Calculated properties

Formula	Space group	System	Functional	Onset of strong absorption (10 per μm) [eV]	Reflectance at 589 nm [%]	Refractive index at 589 nm	Extinction coefficient at 589 nm	Refractive index at 193 nm	Extinction coefficient at 193 nm
ordered Sn₀.₅Ge₀.₅O	Pc, #7	ε_biax = +0.5% in the (010) plane	DD-RSH-CAM	3.928	17.48	2.437	0.000	1.750	1.218